First-principles data

Within PET-MAD-S 1.6 (machine-learned potential), BiSF (P63mc) is found to have a volume of 21.9 Å³ per atom.

Within PET-OMat-S+D3(BJ) (machine-learned potential), Ti₃PtS₄Se₂Te₂ (P1, No. 1) (remark: without LO-TO splitting) is found to have a highest Γ-point phonon frequency of 370 cm^-1.

MgMnSi (P4/nmm, No. 129) was studied in PBEsol+DMFT (remark: not the ground state), where its largest screened d-shell local moment in the paramagnetic phase equals 1.982 μB and its largest instantaneous d-shell moment m_inst equals 2.623 μB.

Within RPA@r2SCAN, Mo₃Pt (P2/m, No. 10) is found to have a ΔEf of -0.03 eV/atom.

Within GGA-PBEsol, CsKRb₂Li₄Te₄ (I4mm, No. 107) (remark: without LO-TO splitting) is found to have a highest Γ-point phonon frequency of 320 cm^-1.

NaSnGaF6 (P3) was studied in rVV10, where its softest optical mode frequency at q = 0 (negative if unstable) equals 71.71 cm^-1.

MgCd2PbSSe3 (Pm) (on the lattice of MgCd2HgSSe3) was studied in PET-OMAD-S (machine-learned potential), where its softest optical mode frequency at q = 0 (negative if unstable) equals 24.58 cm^-1.

titanium diselenide (Pbcn, No. 60) (-2.4% (001) biaxial strain, out-of-plane dimension fixed) was studied in r²SCAN, where its energy difference ΔE with respect to the unstrained lattice equals 11.94 meV/atom and its mean in-plane normal stress in the tension-positive convention equals -3.877 GPa.

Within PET-OMat-S+D3(BJ) (machine-learned potential), LiSbTe₂ (P4mm, No. 99) (remark: doubtful: the cell is unstable against strain in DFT) is found to have an elastic stiffness constant C11 of 77.88 GPa, an elastic stiffness constant C12 of 52.21 GPa, an elastic stiffness constant C13 of 13.54 GPa, an elastic stiffness constant C33 of 60.11 GPa and an elastic stiffness constant C44 of -12.29 GPa.

Within r2SCAN+SOC, LaAuSe₂ (Pnnm, No. 58) (-4.5% (010) biaxial strain, out-of-plane dimension fixed) is found to have a computed bandgap of 1.39 eV.

MgZrCuZn (F-43m) was studied in GGA-PBEsol, where its computed bandgap equals 0.00 eV.

Within optB88-vdW, La₂Ni₂Sn (Immm, No. 71) is found to have a mean density of states in a window of roughly ±0.2 eV centred on EF of 0.615 states/eV per atom.